At the r²SCAN level, SrNiGe (#62) shows a width of hyperbolic range of 0.00 eV and a mean interband ε2 from 800 to 2500 nm of 33.
At the r²SCAN level, LaRh₂Si₂ (#129) shows a width of hyperbolic range of 0.00 eV and a mean interband ε2 from 800 to 2500 nm of 39.
According to r²SCAN, SrIn₆Sn (#65) has a width of hyperbolic range of 0.00 eV and a mean interband ε2 from 800 to 2500 nm of 80.
According to r²SCAN, Ca2RhZn3Ge4 (P-4m2) has a width of hyperbolic range of 0.00 eV and a mean interband ε2 from 800 to 2500 nm of 33.
According to r²SCAN, Ca₂ZnGa₆ (#12) has a width of hyperbolic range of 0.00 eV and a mean interband ε2 from 800 to 2500 nm of 52.
At the r²SCAN level, La₂Ag₂Al₃ (#12) shows a width of hyperbolic range of 0.00 eV and a mean interband ε2 from 800 to 2500 nm of 40.
According to r²SCAN, Zn8Ga6Al (R-3) has a width of hyperbolic range of 0.00 eV and a mean interband ε2 from 800 to 2500 nm of 109.
At the r²SCAN level, Mg4Hf (I4/mmm) shows a width of hyperbolic range of 0.00 eV and a mean interband ε2 from 800 to 2500 nm of 47.
According to r²SCAN, RhCuGa6 (Cmmm) has a width of hyperbolic range of 0.00 eV and a mean interband ε2 from 800 to 2500 nm of 41.
According to r²SCAN, Ca₂MgPt₃Ga₄ (#115) has a width of hyperbolic range of 0.00 eV and a mean interband ε2 from 800 to 2500 nm of 41.
According to r²SCAN, CaLa₃Al₈ (#160) has a width of hyperbolic range of 0.00 eV and a mean interband ε2 from 800 to 2500 nm of 51.
At the r²SCAN level, NiGe (#12) shows a width of hyperbolic range of 0.00 eV and a mean interband ε2 from 800 to 2500 nm of 32.